First-principles data

crystal	symmetry	case	method	result
Hf2NbC2N	Immm	dilute Cu solute	r2SCAN	enthalpy of solution of Cu 2.32 eV; solution enthalpy ΔH_sol of Cu at the solid solubility limit 2.32 eV; ΔV per Cu atom -1.2 Å^3; change in heat of solution ΔH_sol on going from the elemental reference to saturation 0.00 eV
Be2 Mo1 N4 W1	Pmn21, no. 31	-	HSE06	calculated direct band gap 1.93 eV